Calculated properties

| Formula | Symmetry | Theory | Result |
|---|---|---|---|
| Ti2W2C3 | C2/m, no. 12 | DFT-r2SCAN | Ti 3d orbital occupancy per atom 2.8; band center ε_3d − E_F of occupied Ti states -3.38 eV; W 5d orbital occupancy per atom 4.8; band center ε_5d − E_F of occupied W states -3.77 eV; C 2p orbital occupancy per atom 3.3; band center ε_2p − E_F of occupied C states -4.71 eV |
| BaZnSiO4 | P6_3, no. 173 | DFT-r2SCAN | Ba 5p orbital occupancy per atom 5.9; barium 5p band centre (filled states only, valence band top at zero) -10.40 eV; Zn 3d orbital occupancy per atom 9.9; zinc 3d band centre (filled states only, valence band top at zero) -3.93 eV; Si 3p orbital occupancy per atom 0.9; silicon 3p band centre (filled states only, valence band top at zero) -3.64 eV |
| Sc2HI3 | C2/m, no. 12 | r2SCAN+rVV10 | Sc 3d orbital occupancy per atom 1.9; band center ε_3d − E_F of occupied Sc states -3.08 eV; H 1s orbital occupancy per atom 1.3; band center ε_1s − E_F of occupied H states -6.32 eV; I 5p orbital occupancy per atom 5.3; band center ε_5p − E_F of occupied I states -4.44 eV |
| Sr3PdGe3 | C2/m, no. 12 | DFT-r2SCAN | Pd 4d orbital occupancy per atom 9.5; band center ε_4d − E_F of occupied Pd states -2.85 eV; Ge 4s orbital occupancy per atom 1.6; band center ε_4s − E_F of occupied Ge states -8.17 eV; Ge 4p orbital occupancy per atom 3.5; band center ε_4p − E_F of occupied Ge states -1.98 eV |
| LiNbSeS | P-3m1, no. 164 | DFT-r2SCAN | Nb 4d orbital occupancy per atom 4.2; niobium 4d band centre (filled states only, valence band top at zero) -3.37 eV; Se 4p orbital occupancy per atom 4.6; selenium 4p band centre (filled states only, valence band top at zero) -4.36 eV; S 3p orbital occupancy per atom 4.7; sulfur 3p band centre (filled states only, valence band top at zero) -4.58 eV |
| La4IrSe3 | Cmmm, no. 65 | r2SCAN+rVV10 | La 5d orbital occupancy per atom 2.0; band center ε_5d − E_F of occupied La states -3.01 eV; La 4f orbital occupancy per atom 0.2; band center ε_4f − E_F of occupied La states -2.54 eV; Ir 5d orbital occupancy per atom 8.0; band center ε_5d − E_F of occupied Ir states -2.70 eV |
| CsCd4As3 | R-3m, no. 166 | r2SCAN+rVV10 | As 4p orbital occupancy per atom 4.6; band center ε_4p − E_F of occupied As states -2.39 eV |
| Zr2Co2In | Cmmm, no. 65 | DFT-r2SCAN | Zr 4d orbital occupancy per atom 3.1; band center ε_4d − E_F of occupied Zr states -2.24 eV; Co 3d orbital occupancy per atom 7.8; band center ε_3d − E_F of occupied Co states -2.29 eV; In 5s orbital occupancy per atom 1.2; band center ε_5s − E_F of occupied In states -6.02 eV |